Computed values

[r2SCAN] Sr4Nb2O9 (space group P63/m): shear modulus = 43.4 GPa, Young's modulus = 113 GPa, Poisson ratio = 0.30, density = 4.80 g/cm³, hydrostatic bulk modulus = 90.1 GPa, universal anisotropy index = 0.18
[r2SCAN+rVV10] Al2 Mg1 Se4 (space group I-42m): shear modulus = 21.0 GPa, Young's modulus = 54.1 GPa, Poisson ratio = 0.29, density = 3.76 g/cm³, hydrostatic bulk modulus = 42.3 GPa, universal anisotropy index = 1.9